First-principles data

SnZnTeSe (R3m) was studied in SevenNet-0 (machine-learned potential), where its cell volume per atom equals 28.5 Å³ per atom.

Within PET-OMat-S (machine-learned potential), AlCuAg (P3m1) (P = 3 GPa) (remark: without LO-TO splitting) is found to have a highest optical phonon frequency at Γ of 322 1/cm.

InLuLi2I6 (Fm-3m) was studied in GGA-PBE, where its cell volume per atom equals 48.9 Å³ per atom.

Within rSCAN, a nanosheet of CuF2 (cupric fluoride) (+1.2% in-plane biaxial strain) is found to have a CBM depth below vacuum of 6.47 eV.

Within MACE-MPA-0 (machine-learned potential), CoNi2Si6 (Immm) (at 2.5 GPa) is found to have a cell volume per atom of 13.1 Å³ per atom.

Ti2AgLaO6 (P4/mmm) was studied in GGA-PBE, where its lowest zone-center optical phonon frequency (negative if imaginary) equals -69.86 1/cm.

ScGaO3 (C2/m) was studied in optB88-vdW (remark: doubtful), where its harmonic mean of the directional hole effective masses equals 2.071 mₑ.

Within DFT-LDA, Mo4SSe7 (Pm) (remark: doubtful: it includes the strain energy of another functional's geometry) is found to have an E_form of -0.77 eV/atom.

Pb2NaCsF6 (R3) was studied in GGA-PBE, where its E_form equals -2.49 eV/atom.

Within DFT-LDA, GaAl2In2Y3N8 (Cm) (under uniaxial strain of -2.4% in the [100] direction) is found to have a calculated minimum direct band gap of 1.451 eV.

RuNi3Si8 (Cmmm) was studied in PET-OMat-S (machine-learned potential), where its lowest zone-center optical phonon frequency (negative if imaginary) equals 84.41 1/cm.

Within DFT-LDA, MoTaS4 (P-6m2) (+2% equibiaxial strain in (0001), other strain components zero) is found to have a density of states N(E) averaged over approximately EF ± 0.2 eV of 0.406 states/eV per atom.

zinc-blende mercuric selenide was studied in Stillinger-Weber (force field), where its compression modulus equals 52 GPa. In experiments on it, the bulk modulus is 50 GPa (zincblende).

Within GGA-PBEsol, CdZnGe2O6 (R3) (on the lattice of CdZnSn2O6) is found to have a ⟨dNN⟩ of 1.981 Å and an average distance from the Ge site to its 6 nearest neighbors of 1.993 Å.

InS (indium(II) sulfide) (P-6m2) (using the InSe cell parameters) was studied in PBE+D3(BJ), where its electron effective mass m* equals 0.13 mₑ. Measurements on unstrained InS (orthorhombic, Pnnm) find an electron mass of 0.4 m_e.

NaZnHCl2 (Pmmm) (at 10 GPa) was studied in HSE06@PBE, where its calculated band gap equals 3.49 eV.